Computed values

[DFT (r2SCAN)] ScCr(BO3)2 in R-3, (10-14) surface: VBM depth below vacuum = 6.23 eV
[DFT (r2SCAN)] ZrIrSb in F-43m, (110) surface: VBM depth below vacuum = 4.15 eV
[r2SCAN+rVV10] Au2I3Br in P-1, (011) surface: VBM depth below vacuum = 6.11 eV
[DFT (r2SCAN)] Cu5O2(AsO4)2 in P-1, (110) surface: VBM depth below vacuum = 6.38 eV
[DFT (r2SCAN)] tetragonal Ru2Si3 in P-4c2, (112) surface: VBM depth below vacuum = 4.63 eV
[r2SCAN+rVV10] Ag2BeSnSe4(001) slab in I-42m: VBM depth below vacuum = 4.87 eV
[DFT (r2SCAN)] Mg2SeS in R3m, (11-20) surface: VBM depth below vacuum = 6.43 eV
[r2SCAN+rVV10] TlSe-type In0.5Ga0.5Se(110) slab: VBM depth below vacuum = 4.67 eV
[DFT (r2SCAN)] BaMg2S3(010) slab in Immm: VBM depth below vacuum = 4.94 eV
[r2SCAN+rVV10] YZnAsO(102) slab in P4/nmm: VBM depth below vacuum = 3.91 eV
[DFT (r2SCAN)] Si2Se in Imma, (001) surface: VBM depth below vacuum = 4.92 eV
[DFT (r2SCAN)] Sr(OH)2(100) slab in Pnma: VBM depth below vacuum = 5.20 eV
[r2SCAN+U] In3CrF6 in R-3, (01-12) surface: VBM depth below vacuum = 4.92 eV
[r2SCAN+rVV10] KLi2(OH)3(001) slab in P21/m: VBM depth below vacuum = 5.20 eV
[DFT (r2SCAN)] MgNiSnO4 in Imma, (110) surface: VBM depth below vacuum = 5.16 eV
[r2SCAN+rVV10] Sc2Se3(100) slab in Fddd: VBM depth below vacuum = 5.60 eV